First-principles data

HSEsol gives the (110) surface of NaAuC2 [P4/mmm] (13.1 Å film) a computed smallest direct gap of 2.263 eV. SevenNet-0+D3(BJ) (machine-learned potential) gives F2 H3 K5 [C2/m, no. 12] a shear modulus (Hill average) of 12.25 GPa, a Young's modulus (Hill average) of 31.57 GPa, a Poisson's ratio (Hill average) of 0.289, a longitudinal speed of sound in a polycrystal of 4.646 km/s, a transverse speed of sound in a polycrystal of 2.531 km/s and an elastic Debye temperature of 306.9 K. HSE06 gives Cs2PdH6 [Fm-3m] a volume of 20.5 Å³/atom. r²SCAN gives the (001) In1 Ir4 Se8 surface [F-43m, no. 216] (5.3 Å thick film) a work function of 4.65 eV. HISS gives a (010) film of Zr2PtGe (about 8 Å thick (on the ordered crystal's own axes), with Au for the outermost Pt) a work function of 3.83 eV. HSE06 predicts that ordered IrSbSe0.5S0.5 [P21, no. 4] has a mean distance from Se to its 4 nearest neighbours of 2.536 Å and a mean distance from S to its 4 nearest neighbours of 2.491 Å. r²SCAN gives Co2 Ga1 Zn2 [P4/mbm, no. 127] a bulk modulus of 147 GPa. PBEsol predicts that a neutral Fe vacancy defect in Cu2 Fe1 Pt1 [I-4m2, no. 119] (32-atom supercell) has a density of states within about 0.4 eV of the Fermi level of 0.671 states/eV per atom, a spin polarisation near the Fermi level of -54.23 %, a net spin moment of the cell of 23.91 μB and a largest spin moment on one atom of 3.007 μB. r²SCAN gives ordered In0.2Al0.8Sb [I-4m2, no. 119] a lattice constant a of 4.421 Å and a lattice constant c of 31.24 Å. r²SCAN gives a neutral Ti vacancy defect (site 1 of 2) in Al1 N1 Ti2 [R3m, no. 160] (28-atom supercell) a mean outward shift of the defect site's first shell of neighbours of 0.066 Å and a largest shift of a host atom of 0.091 Å. r²SCAN gives a neutral Ru vacancy defect in ordered Ta0.5Nb0.5Ru2Co [P4/mmm, no. 123] (32-atom supercell) a density of states within about 0.4 eV of the Fermi level of 1.070 states/eV per atom. optB88-vdW gives Sb at the Sn position (site 1 of 2) in Mg1 O2 Sn1 [Pmm2, no. 25] (on 1 of 6 sublattice sites) (remark: doubtful) a substitution energy of 1.56 eV. PBEsol predicts that the (001) surface of Ti4W [P21/m] (6.9 Å film) has a work function of 3.50 eV. PBEsol predicts that Co at the Cr position in Cr1 Ni1 P2 Sr1 [I-4m2, no. 119] (on 1 of 5 sublattice sites) has a density of states within about 0.4 eV of the Fermi level of 0.588 states/eV per atom. r²SCAN gives an atomically thin sheet of ZrTe3 (zirconium tritelluride) (remark: doubtful) a work function of 4.97 eV. MACE-MPA-0 (machine-learned potential) predicts that PdNiSn2 [P-3m1] has a lowest optical phonon at the zone centre (negative if imaginary) of 119.3 cm⁻¹. mBEEF predicts that the (100) Ga1 Pt2 Sc2 surface [Immm, no. 71] (8.5 Å thick film) has a work function of 4.26 eV. PBEsol gives Rh at the Si position in chalcopyrite cadmium silicon diarsenide (on 1 of 8 sublattice sites) (remark: doubtful) a net spin moment of the cell of 0.403 μB and a largest spin moment on one atom of 0.131 μB. PBEsol+DMFT predicts that Co1 Ni4 [I4/m, no. 87] has a largest lasting moment of a d shell in the paramagnet of 1.313 μB, a largest instantaneous moment of a d shell of 1.764 μB and a mass enhancement of the quasiparticles of 2.724. r²SCAN predicts that the (010) Al5 Co2 Ni2 Ru1 surface [Amm2, no. 38] (4.0 Å thick film) (remark: doubtful) has a work function of 4.67 eV. r²SCAN predicts that the (010) Al1 Ba1 Cu2 surface [Pmmn, no. 59] (6.9 Å thick film) has a computed band gap of 0.00 eV. PBEsol+D3 predicts that the (11-20) ordered BaSe0.5Te0.5 surface [R-3m, no. 166] (4.8 Å thick film) (remark: doubtful: it includes the strain energy of another functional's geometry) has a surface energy of 0.61 J/m2. r²SCAN gives Cu1 Mo1 Ni3 Ru3 [Pmm2, no. 25] a density of 10.55 g/cm³, a mean distance to the nearest neighbour of 2.543 Å, a lattice constant a of 2.665 Å, a lattice constant b of 8.231 Å, a lattice constant c of 4.582 Å and a mean distance from Ru to its 12 nearest neighbours of 2.620 Å. PBEsol predicts that the (110) Au1 Pd1 Sn1 surface [I4mm, no. 107] (7.5 Å thick film) has a surface energy of 0.70 J/m2. vdW-DF-cx gives the (110) surface of Y5PtTe4 [I4/mmm] (6.0 Å film) (remark: doubtful: it includes the strain energy of another functional's geometry) a surface energy of 0.69 J/m2. r²SCAN gives the (010) Cu1 F4 Pb1 surface [C2/m, no. 12] (8.6 Å thick film) an electron affinity of 6.62 eV. DD-r²SCANH gives N2 Se2 Sr5 [C2/m, no. 12] a computed band gap of 1.89 eV. PBEsol gives the (100) Ga1 In2 P1 Sb2 surface [I-4m2, no. 119] (4.4 Å thick film) a computed smallest direct gap of 0.760 eV. HSE06 gives Fe at the Pd position in Al2 Pd1 [Fm-3m, no. 225] (on 1 of 16 sublattice sites) (remark: doubtful) a substitution energy of 3.60 eV. r²SCAN predicts that Au8Cu4Bi [C2/m] has a density of states within about 0.4 eV of the Fermi level of 0.349 states/eV per atom. HSE06 predicts that the (100) ordered Cd0.6Zn0.4S surface [Imm2, no. 44] (7.9 Å thick film) has an ionization potential of 6.64 eV. HSE06 gives ordered BeHg0.5Zn0.5S2 [Cm, no. 8] a formation energy of -0.79 eV/atom.